| compound | symmetry | system | functional | remark | result |
|---|---|---|---|---|---|
| SrBi2Al2O7 | R32 | - | r2SCAN | doubtful | reciprocal of the direction-averaged inverse hole effective mass 4.492 m_0 |
| molybdenum tungsten telluride (MoWTe4) | P-6m2 | 1 + 1 superlattice | r2SCAN+rVV10+SOC | - | reciprocal of the direction-averaged inverse hole effective mass 0.394 m_0 |
| indium gallium aluminum nitride (InGaAlN3) | Cm | - | r2SCAN | doubtful | reciprocal of the direction-averaged inverse hole effective mass 0.464 m_0 |
| sodium aluminum selenide (NaAlSe2) | P-3m1 | - | BEEF-vdW | - | reciprocal of the direction-averaged inverse hole effective mass 0.560 m_0; G_Hill 29.79 GPa; modulus of elasticity (Hill average) 74.40 GPa; elastic stiffness coefficient c11 104.1 GPa; elastic stiffness coefficient c12 34.55 GPa |
| CsKH2Br4 | I422 | - | PBEsol | doubtful | reciprocal of the direction-averaged inverse hole effective mass 1.035 m_0 |
| BaSr2H3O3Br3 | R3 | - | r2SCAN+D4 | - | reciprocal of the direction-averaged inverse hole effective mass 1.153 m_0; highest Gamma-point phonon wavenumber of the calculated cell 3731 1/cm; formation energy referenced to the P3m1 phases of SrHOBr and BaHOBr -2.148 meV per atom |
| ScInAl2N4 | Cm | - | HSE12s | - | reciprocal of the direction-averaged inverse hole effective mass 0.616 m_0; G_Hill 153.0 GPa; modulus of elasticity (Hill average) 376.5 GPa; Voigt-Reuss-Hill Poisson ratio ν_VRH 0.231; speed of sound (longitudinal, polycrystalline) 8.854 km s⁻¹; aggregate shear-wave velocity V_S 5.239 km s⁻¹ |
| RbNaTeCl6 | P312 | - | PBEsol | doubtful: two programs disagree under PBEsol | reciprocal of the direction-averaged inverse hole effective mass 4.468 m_0 |
| sodium lithium strontium phosphide (Na2Li2SrP2) | R-3m | - | PBEsol | doubtful | reciprocal of the direction-averaged inverse hole effective mass 0.406 m_0 |
| potassium gold silicide (KAuSi2) | P4/mmm | - | rSCAN | - | reciprocal of the direction-averaged inverse hole effective mass 0.511 m_0 |
| barium calcium selenide (BaCa3Se4) | Cmmm | - | r2SCAN+rVV10 | - | reciprocal of the direction-averaged inverse hole effective mass 0.477 m_0 |
| LiY2O3H | Immm | - | r2SCAN | - | reciprocal of the direction-averaged inverse hole effective mass 0.819 m_0; G_Hill 109.4 GPa; modulus of elasticity (Hill average) 265.9 GPa; Voigt-Reuss-Hill Poisson ratio ν_VRH 0.215; speed of sound (longitudinal, polycrystalline) 7.497 km s⁻¹ |
| AlFeB2O6 | R-3 | - | r2SCAN-L | not the ground state; doubtful | reciprocal of the direction-averaged inverse hole effective mass 2.672 m_0 |
| Na2In3Br4Cl | C2/m | - | BLYP | - | reciprocal of the direction-averaged inverse hole effective mass 1.065 m_0; formation energy referenced to the C2/m phases of Na2In3Br5 and Na2In3Cl5 4.377 meV per atom |
| cesium lithium selenide (CsLiSe) | P4/nmm | - | PBEsol | - | reciprocal of the direction-averaged inverse hole effective mass 0.919 m_0; G_Hill 12.97 GPa; modulus of elasticity (Hill average) 32.19 GPa; elastic stiffness coefficient c11 41.49 GPa; elastic stiffness coefficient c12 10.03 GPa |
| AgCdAsS4 | I-4 | - | PBEsol | doubtful | reciprocal of the direction-averaged inverse hole effective mass 0.435 m_0 |